First-principles data

formula & symmetry & system & measured & theory & remark & net magnetic moment μ [μB per atom] \\
\hline
CoTiGe & P-62m & ε_[11-20] = -3.6%, uniaxial & - & r2SCAN & - & 0.16 \\
bismuth chromite (BiCrO$_{3}$) & R-3c & - & BiCrO3 (C2/c): saturation moment per atom = 0.01 μB (in a saturating field, approximate weak net moment of antiferromagnet, below 120 K) & PBE0 & not the ground state & 0.60 \\
NiCs$_{2}$F$_{5}$ & P4/mmm & uniaxial [001] strain of -3.6%, laterally clamped & - & HSE06 & - & 0.00 \\
ordered MgVI$_{1.5}$Br$_{2.5}$ & Cm & - & - & r2SCAN+D3(BJ) & not the ground state & 0.50 \\
Ba2FeSbO6 & Fm-3m & - & - & SCAN & not the ground state & 0.50 \\
iron diboride (FeB$_{2}$) & P6/mmm & - & - & PBEsol+SOC & - & 0.21 \\
Pt$_{2}$TiSe$_{4}$Te$_{2}$ & P-3m1 & - & - & LDA (VWN) & - & 0.00 \\
PbAlFe$_{2}$Mn$_{4}$ & I4/mmm & - & - & LDA & doubtful: it relaxed to a cell whose proportions differ from the given one's by over 8% & 1.30 \\
SnNi$_{3}$ & Pm-3m & constrained to the Ni$_{3}$Ga lattice & - & WC & - & 0.00 \\
CoNiCuIn & Pmmm & - & - & r2SCAN+rVV10 & - & 0.39 \\
PdFe$_{3}$C & Pm-3m & - & - & N12 & - & 1.21 \\
ZnRh$_{2}$Cu & I-4m2 & constrained to the IrRh$_{2}$Zn lattice & - & HISS & - & 0.35 \\